Formula & Functional & Remark & Distance to the nearest Zr atom (at its lowest site) [Å] & Height above the clean surface's outermost atom (at its lowest site) [Å] & Magnitude of its Hirshfeld spin moment (at its lowest site) [μB] \\
\hline
isolated Rh adatom on Zr(0001) & PBEsol & the adatom is metastable, as it's lower once it enters or rearranges the surface & 2.51 & 1.68 & 0.00 \\